compound, symmetry, system, functional, remark, result
clean monoclinic HfO2(-111), -, "ordered monolayer of the phosphonic acid C8H19O3P (R-PO(OH)2 → RPO3H* + H*, R = octyl, H* on a surface anion), 2.29 molecules per nm², 1 per cell", rev-vdW-DF2, "this kind of calculation missed its lab check; protons moved, so the layer isn't quite the equation's product", "ML thickness (top atom of uncoated substrate to top atom of film, leaving out H) 6.6 Å"
gas-phase dissociation Ge(allyl)2 → Ge(allyl) + allyl, -, -, B2GP-PLYP-D3(BJ)//ωB97X-D3(BJ), not checked against measurements, BDE at 0 K 2.07 eV
PdTl2, "I4/mcm, tetragonal", r2SCAN structure, LAK + Boltzmann transport with a constant mean free path, the same calculation in r2SCAN missed its lab check; the mean Hall coefficient's sign depends on the scattering that is assumed, "ordinary low-field Hall coefficient RH for B ∥ a at 295 K (negative for electrons) -1.51 ×10⁻¹⁰ m³/C; low-field ordinary Hall coeff. (295 K, B ∥ c, n-type negative) -1.80 ×10⁻¹⁰ m³/C; direction-averaged ordinary low-field Hall coefficient RH at 295 K (negative for electrons) -1.61 ×10⁻¹⁰ m³/C"
amorphous Ga-Zn mixed oxide with a molar Ga-to-Zn ratio of 1:2, -, "Zn atom (with a share of the trapped electrons; neighbours O at 1.98, 2.00 and 2.07 Å; nearest metal Ga at 2.35 Å; 5.37 Å from the defect) at an O vacancy holding one H (charge -1; as H on metal; the missing O was bonded to 2 Ga and 1 Zn; nearest metals Zn at 1.6 Å, Ga at 1.8 Å, Zn at 3.0 Å, Ga at 3.2 Å and Zn at 3.3 Å)", HSE06 ΔSCF on r2SCAN geometries, "not checked against measurements; a learned potential made the glass; metals trap two of the electrons, and in HSE06 such forms are almost never as stable as charge +1; without the cell's charged background, about 0.2 eV higher per unit of positive charge", ΔEB(Zn 2p) with respect to the pristine-film Zn average -0.23 eV
"O-site vacancy in amorphous quaternary In–Ga–Zn–O, In:Ga:Zn = 4:1:1", -, "174-atom sample no. 5, Fermi level at the conduction band minimum, against ½O2", HSE06, a learned potential made the glass; not checked against measurements, min. E_f over sites (charge state 0) 2.59 eV
bare Si(100) p(2×2) surface with tilted dimers, -, "O atom (in C5H7O; bonded to C, and to Si of the surface) of reacted acetylacetone (enol) (split into C5H7O (on Si) and OH (on Si)), coverage 0.85 per nm²", HSE06 ΔSCF on r2SCAN+rVV10 geometries, "other products may be lower; less sure, as electrons probably drifted into a level that the hole pulls down", "O 1s core ionization energy (relative to the vacuum level of the surface with no adsorbate, calibrated using one experimental peak) 537.86 eV"
gas-phase reaction W(CO)5(SMe2) → W(CO)4(SMe2) + CO, -, -, a collision-limit estimate on PBE0-D3(BJ), not checked against measurements, "log10(k∞,max/s⁻¹) at 200 °C -2.3; log10(k∞,max/s⁻¹) at 300 °C 1.2; log10(k∞,max/s⁻¹) at 400 °C 3.7"
ZrN (zirconium nitride), "Fm-3m, cubic", tungsten diffusing interstitially, r²SCAN, not checked against measurements, "3D migration barrier 1.71 eV; formation energy of the highest transition state for W migration, referenced to bulk W 12.43 eV"
AlH2(Me-amd) adsorbed on Al-terminated θ-CuAl2(001), -, "Me-amd: N,N'-dimethylacetamidinate", r2SCAN+rVV10//rev-vdW-DF2, the same calculation in rev-vdW-DF2 missed its lab check on binding energies, "harmonic ΔG_ads at 200 °C, 10 Pa -0.90 eV; harmonic ΔG_ads at 300 °C, 10 Pa -0.55 eV; harmonic ΔG_ads at 400 °C, 10 Pa -0.20 eV"
amorphous InGaZnO4 quenched at 3 K/ps, -, "O atom (neighbours Zn at 1.99 Å (which has 4 O), Zn at 2.04 Å (4 O), Zn at 2.08 Å (5 O), In at 2.20 Å (6 O); 2.51 Å from the defect) at interstitial H (charge -1; as H on metal; nearest metals Zn at 1.6 Å, Zn at 1.9 Å, In at 2.5 Å, Zn at 2.7 Å and In at 2.8 Å)", LAK ΔSCF on r2SCAN geometries, "not checked against measurements; a learned potential made the glass; usually not the lowest form at this charge; includes a lasting rearrangement of the glass; without the cell's charged background, about 0.2 eV higher per unit of positive charge", ΔEB(O 1s) with respect to the pristine-film O average -0.62 eV
I2 stacking fault on (0001) in a random wurtzite Ga0.917B0.083N alloy, -, without segregation, r²SCAN, one plane may not have kept its fault, expansion normal to the fault plane 0.016 Å
the gas-phase reaction WCl5 + SiH(OSiH3)3 → WHCl4 + SiCl(OSiH3)3, -, second reactant: a molecular model of a hydride; surface modeled: silica, PW6B95-D3(BJ)//ωB97X-D3(BJ), not checked against measurements; strong spin-orbit coupling is left out, enthalpy change of the reaction at 298 K -13.0 kJ/mol
the reaction Ru(PhEt)(chd)(g) + 4 N2H4(g) → Ru(s) + C6H6(g) + 8 HCN(g) + 10 H2(g), -, "PhEt: ethylbenzene, chd: 1,3-cyclohexadiene", rev-vdW-DF2, "this method missed its lab check, putting depositions too far uphill", "reaction energy without zero-point or thermal corrections 9.61 eV; reaction free energy ΔG(T = 200 °C, pi = 1 bar for each gas) -2.57 eV; reaction free energy ΔG(T = 300 °C, pi = 1 bar for each gas) -4.53 eV; reaction free energy ΔG(T = 400 °C, pi = 1 bar for each gas) -6.53 eV"
wurtzite GaN alloyed with B at 8.33% of the cation sites, -, "(0001) film at -2% biaxial strain, one quasi-random Ga44B4N48 cell", r2SCAN+rVV10, not checked against measurements, "low-frequency dielectric constant for E ⊥ c, clamped cell 9.18; ε33^S (static) 10.87"
MoSi2, I4/mmm, interstitial F, RPBE, not checked against measurements, "formation energy relative to the most stable F site in the extreme Mo-rich limit, where a native defect has zero formation energy 3.48 eV; formation energy relative to the most stable F site in the extreme Si-rich limit, where a native defect has zero formation energy 4.09 eV; formation energy relative to the most stable F site, at the midpoint of the chemical potential range 2.14 eV"
InAs (indium arsenide), -, "Se_As, charge +1, no free-carrier scattering", r2SCAN + T-matrix and Boltzmann transport, this method missed its lab check on dopants that give free carriers; the defect's scattering is probably a little low; the host's gap nearly or wholly closes in this functional, "κ_lat(300 K) at a defect concentration of 1×10¹⁷ cm⁻³ 24.2 W/m-K; κ_lat(300 K) at a defect concentration of 1×10¹⁸ cm⁻³ 24.1 W/m-K; phonon thermal conductivity at 300 K and a defect density of 1 × 10¹⁹ cm⁻³ 23.7 W/m-K; phononic thermal conductivity at 300 K with 1 × 10²⁰ defects per cubic centimeter 20.9 W/m-K; κph (T = 300 K, n_def = 1 × 10²¹ cm⁻³) 13.0 W/m-K"
clean W(110), -, "MoCl5 adsorbed on a full inhibitor layer of ethanol (bound by EtOH → C2H5O* + ½ H2; 6.7 per nm²), 1.48 nm² cell", r2SCAN+rVV10, "not checked against measurements; the adsorbed precursor is ionized, so this holds only at about one per cell", molecular adsorption energy (negative if bound) -2.15 eV
InF3(01-12) facet, -, "reaction In* + F* + H2(g) → InH* + HF(g) at a top In atom (originally bonded to 6 F), 1.17 nm² cell", r2SCAN+rVV10, not checked against measurements; a state may be metastable, reaction energy for uptake of the ligand 1.34 eV
(3 NH2 + 1 NH3) per 4 top Al atoms on AlN(0001), -, "reaction Mo(CO)6 → Mo(CO)5* + CO, 1.00 nm² cell, gas at 10 Pa", transition-state theory on optB88-vdW//r2SCAN+rVV10, not checked against measurements; the polar slab has an unscreened field, Arrhenius-form activation energy for release of the gaseous product from the surface at 250 °C 0.16 eV; log10 of the rate coefficient for desorption of the gaseous product in s⁻¹ at 250 °C 12.2
"hydroxylated wurtzite ZnO(0001), with 5.6 bridging OH per nm²", -, "reaction HfCl4 → HfCl3* + Cl*, 1.08 nm² cell", HSE06-D3(BJ)//r2SCAN+rVV10, not checked against measurements; the polar slab has an unscreened field, "ΔE, separated reactants → adsorbed products -3.81 eV"
gas-phase reaction Ti(NMe2)4(py) → Ti(NMe2)4 + pyridine, -, py: pyridine, ωB97M(2)//PBE0-D3(BJ), not checked against measurements, bond dissociation enthalpy (BDE) at 298 K 32.8 kJ/mol
bare TiN(100), -, "reaction [C2H2N3]* + Ru(tmm)(CO)3 → [C2H2N3]Ru(tmm)(CO)2* + CO (Ru(tmm)(CO)3 = tricarbonyl(trimethylenemethane)ruthenium) at a full inhibitor layer of 1,2,4-triazole (bound by triazole → C2H2N3* + ½ H2; 5.6 per nm²), less one molecule per cell,, 1.78 nm² cell", r2SCAN+rVV10, its electronic state is in doubt, partial charge of the reacting N atom at the transition state from Bader analysis -1.26 e; partial charge of the reacting Ru atom at the transition state from Bader analysis 0.97 e; partial charge of the reacting C atom at the transition state from Bader analysis 1.11 e
a-In–Ga–Zn–O with cation ratio In:Ga:Zn = 1:3:6, -, "Ga atom (neighbours O at 1.89, 1.90, 1.94 and 2.08 Å; H at 1.64 Å; nearest metal Zn at 2.76 Å; 1.64 Å from the defect) at interstitial H (charge -1; as H on metal; nearest metals Ga at 1.6 Å, Zn at 1.9 Å, Ga at 2.5 Å, Zn at 3.2 Å and Zn at 3.5 Å)", LAK ΔSCF on r2SCAN geometries, "not checked against measurements; a learned potential made the glass; usually not the lowest form at this charge; without the cell's charged background, about 0.2 eV higher per unit of positive charge", ΔEB(Ga 2p) with respect to the pristine-film Ga average -0.47 eV
β-Si3N4, P63/m, "Y on Si's site, charge -1, no free-carrier scattering, 1e20 defects/cm³, averaged over directions", HSE06 (partly with r2SCAN force constants) + T-matrix and Boltzmann transport, the same calculation in r2SCAN missed its lab check on dopants that give free carriers; this method makes the pure crystal's conductivity far too high, lattice thermal conductivity at 300 K with defect scattering from the mass difference only 105 W/m-K
"SiOCH, modeled as methylated amorphous SiO2 with 2.8 Si-CH3 and 1.4 OH per nm²", -, "tetrakis(dimethylamido)molybdenum adsorbed, 1.45 nm² cell", r2SCAN+rVV10, one patch of a glass that a learned potential made; the slab may have a lower form, "supercell dipole moment change due to adsorption, positive when the positive end points to the vacuum 0.41 e Å; ZPE correction to the adsorption energy 0.03 eV; ΔS_ads (harmonic, 250 °C, 1 bar) -202 J/(mol K)"
gaseous ReO, -, name: rhenium monoxide, ωB97M-V//ωB97X-D3(BJ), not checked against measurements; a ground state's spin is unsure; lacks the spin-orbit correction, adiabatic ionization potential 8.53 eV; electron affinity at the fixed neutral geometry 1.61 eV; EA_adiab 1.71 eV
GaP (gallium phosphide), -, "Ti_Ga, in its lowest form at each charge", DD-r2SCAN, not checked against measurements, "trace of the relaxation volume tensor for q = -1, EF at the VBM 7.1 Å^3; ΔV_rel (q = -1, EF = EC) 9.9 Å^3; dE_f/dε_∥ ((001) biaxial strain, tension positive, charge state -1, EF = E_VBM) -46 meV/%; linear coefficient of E_f(ε) for uniaxial stress in the [110] direction, ε > 0 in tension, charge state -1, εF at the VBM -23 meV/%"
GaSb (gallium antimonide), -, "B_Sb, charge -2, no free-carrier scattering, 1e20 defects/cm³", HSE06 (partly with r2SCAN force constants) + T-matrix and Boltzmann transport, the same calculation in r2SCAN missed its lab check on dopants that give free carriers; the defect's scattering is probably a little low, average rate of phonon scattering by defects at 0.5 THz from bond-stiffness changes alone 0.011 ns⁻¹; average rate of phonon scattering by defects at 1 THz from bond-stiffness changes alone 0.30 ns⁻¹; average rate of phonon scattering by defects at 1.5 THz from bond-stiffness changes alone 7.9 ns⁻¹; average rate of phonon scattering by defects at 2 THz from bond-stiffness changes alone 48 ns⁻¹; average rate of phonon scattering by defects at 3 THz from bond-stiffness changes alone 38 ns⁻¹
zinc-blende ZnS, F-43m, "interstitial O, in the lowest form on its migration path", r²SCAN, not checked against measurements, "lowest eigenvalue of the elastic dipole tensor in charge state 0 (positive for lattice expansion) 2.9 eV; second-largest principal component of the elastic dipole tensor for charge state 0 (positive if the defect expands the lattice) 3.2 eV; highest principal component of the elastic dipole tensor, P_max (charge state 0, positive for expansion of the host) 10.9 eV"
gaseous HfS, -, name: hafnium monosulfide, binary-encounter-Bethe (BEB) theory on Hartree-Fock orbitals with an ωB97M-V threshold, not checked against measurements; Hartree-Fock's electronic state may differ from DFT's, maximum total electron ionization cross section σ_max 10.2 Å²; peak position of the electron-impact ionization cross section 50 eV
CaNi12B6, "R-3m, rhombohedral", r2SCAN structure, HSE06, -, vF (Fermi-surface average) 4.12 ×10⁵ m/s
gaseous NH2, -, name: amino radical, ωB97M-V//ωB97X-D3(BJ), -, energy change of the cation on relaxation from the neutral geometry -0.90 eV; change in anion energy upon geometry optimization from the neutral structure 0.00 eV